DFT results

Within r2SCAN+rVV10, NH2 adsorbed on β-Si3N4(10-10) with 4.5 NH2 and 4.5 NH per nm² (not dissociated, surface concentration 0.76E14 cm-2) is found to have a shortest hydrogen bond (N-H···N, from the adsorbate's H to the acceptor) of 2.11 Å and a largest change in N-H bond length on adsorption of 0.010 Å.

Within r2SCAN+rVV10, EtOH adsorbed on α-cristobalite SiO2(101) with 4.9 NH2 per nm² (not dissociated, surface concentration 0.61E14 cm-2) (remark: the surface is metastable, as it has a lower form) is found to have a shortest hydrogen bond (O-H···N, from the adsorbate's H to the acceptor) of 1.96 Å and a largest change in O-H bond length on adsorption of 0.018 Å.